When a surface Ti atom (bonded to 3 O and 3 N, and to C of the adsorbate; 0.9 Å below the adsorbate-free surface's top heavy atom) beside intact adsorbed CF2 on O/TiN(111) (1 ML in bulk-continuation N sites, 1/3 of the O present as OH) (coverage 1.08 × 10¹⁴ cm⁻²) is calculated with PBEsol ΔSCF on r²SCAN+rVV10 geometries (remark: its lab check passed, but had no case like this; an idealized termination; at best metastable, as a reacted form is lower), the Ti 2p3/2 chemical shift referenced to the substrate's own Ti 2p3/2 line is 0.20 eV.